Calculated properties

Crystal & Space group & Case & Theory & Remark & Net spin moment of the cell [μB] & Largest spin moment on one atom [μB] \\
\hline
Al₂SiO₅ & Pnnm, no. 58 & In dopant on a Si site (In_Si), 1/4 substitution & AM05 & - & 1 & 0.490 \\
Ba2AlTaO6 & R-3m & Zn substituting for Al (site 1 of 2), 1 in 4 & DFT (PBEsol) & doubtful & 0.252 & 0.027 \\